First-principles data

| formula | symmetry | system | functional | remark | result |
|---|---|---|---|---|---|
| Nb5Se4 | I4/m | (101) surface, 6.4 Å film | DFT-r2SCAN | - | average DOS within approximately ±0.2 eV of the Fermi level 0.481 states/eV per atom |
| tetragonal BaYIn2 | P4/mmm | - | DFT-HSE06 | - | average DOS within approximately ±0.2 eV of the Fermi level 0.546 states/eV per atom; mean carrier speed at the Fermi energy 5.724 10⁵ m/s |
| monoclinic Hf3BSe3 (010) surface | P21/m | slab thickness = 8.9 Å | DFT-PBEsol | - | average DOS within approximately ±0.2 eV of the Fermi level 0.290 states/eV per atom |
| monoclinic HfVSe3Te | Cm | - | HSE06+D3(BJ) | - | average DOS within approximately ±0.2 eV of the Fermi level 0.301 states/eV per atom; degree of spin polarisation around E_F 44.10 %; largest atomic spin magnetic moment 1.833 μB |
| MoAlSb | - | thin (100)-oriented layer, ~9 Å thick, outermost Al replaced by Tl | vdW-DF3-opt1 | - | average DOS within approximately ±0.2 eV of the Fermi level 0.724 states/eV per atom |
| tetragonal YZnNiGe2 (100) surface | I-4m2 | slab thickness = 6.0 Å | HISS | doubtful | average DOS within approximately ±0.2 eV of the Fermi level 0.358 states/eV per atom |
| orthorhombic Au7Zn2Ga2 (010) surface | Imm2 | slab thickness = 12.4 Å | DFT-HSE06 | doubtful | average DOS within approximately ±0.2 eV of the Fermi level 0.215 states/eV per atom |
| tetragonal Zr4TiIn3 (100) surface | I4/mmm | slab thickness = 4.3 Å | DFT-HSE06 | - | average DOS within approximately ±0.2 eV of the Fermi level 0.871 states/eV per atom |
| orthorhombic MgPdGa (100) surface | Pnma | slab thickness = 5.8 Å | r2SCAN+rVV10+SOC | - | average DOS within approximately ±0.2 eV of the Fermi level 0.451 states/eV per atom |
| Mg5AgIn4 | P4/mmm | - | r2SCAN-L | - | average DOS within approximately ±0.2 eV of the Fermi level 0.379 states/eV per atom |
| orthorhombic FeCo2B (010) surface | Pnma | slab thickness = 13.0 Å | DFT-HSE06 | - | average DOS within approximately ±0.2 eV of the Fermi level 0.243 states/eV per atom; degree of spin polarisation around E_F -1.18 %; largest atomic spin magnetic moment 3.107 μB |
| hexagonal PtAs (10-10) surface | P63/mmc | slab thickness = 10.1 Å | DFT-r2SCAN | doubtful | average DOS within approximately ±0.2 eV of the Fermi level 0.543 states/eV per atom |
| Sc6Sn2O | - | thin (0001)-oriented layer, thickness t ≈ 10 Å (ordered-cell indices) | DFT-HSE06 | - | average DOS within approximately ±0.2 eV of the Fermi level 0.744 states/eV per atom |
| monoclinic CoCu3Sn6 (001) surface | P21/c | slab thickness = 13.7 Å | r2SCAN+rVV10 | - | average DOS within approximately ±0.2 eV of the Fermi level 0.427 states/eV per atom |
| tetragonal Np2Pt2In (100) surface | P4/mbm | slab thickness = 3.8 Å | DFT-r2SCAN | - | average DOS within approximately ±0.2 eV of the Fermi level 0.688 states/eV per atom; degree of spin polarisation around E_F 35.66 %; largest atomic spin magnetic moment 4.026 μB |
| monoclinic Ba3Zn2Ge4 | C2/m | - | DFT-PBEsol | - | average DOS within approximately ±0.2 eV of the Fermi level 0.296 states/eV per atom |
| Sc4IrNi2 | R-3m | (0001) surface, 7.2 Å film | mBEEF | - | average DOS within approximately ±0.2 eV of the Fermi level 0.632 states/eV per atom |
| RhPt3In | - | thin (001)-oriented layer, ~8 Å slab cut parallel to {110} of the tetragonal parent structure, with Ga occupying the outermost In sites | optPBE-vdW | - | average DOS within approximately ±0.2 eV of the Fermi level 1.131 states/eV per atom |
| orthorhombic NbSiC2 | Pmn21 | - | MVS | - | average DOS within approximately ±0.2 eV of the Fermi level 0.431 states/eV per atom |
| tetragonal CaPd2In7 (100) surface | I4/mmm | slab thickness = 4.6 Å | r2SCAN+SOC | - | average DOS within approximately ±0.2 eV of the Fermi level 0.668 states/eV per atom |
| tetragonal Zr2TaFe (110) surface | P4mm | slab thickness = 4.4 Å | DFT-PBEsol | - | average DOS within approximately ±0.2 eV of the Fermi level 1.252 states/eV per atom; largest atomic spin magnetic moment 0.000 μB |
| ScPdCuSn | F-43m | (110) surface, 4.5 Å film | DFT-HSE06 | - | average DOS within approximately ±0.2 eV of the Fermi level 0.350 states/eV per atom |
| hexagonal HfNiGa (10-10) surface | P-62m | slab thickness = 11.8 Å | SG4 | - | average DOS within approximately ±0.2 eV of the Fermi level 0.590 states/eV per atom |
| TaNbMoP3 | Amm2 | (010) surface, 9.8 Å film | TASK | doubtful: the cells may differ in a second way, such as a distortion that only some of them made, so their differences needn't come from the stated change | average DOS within approximately ±0.2 eV of the Fermi level 0.491 states/eV per atom |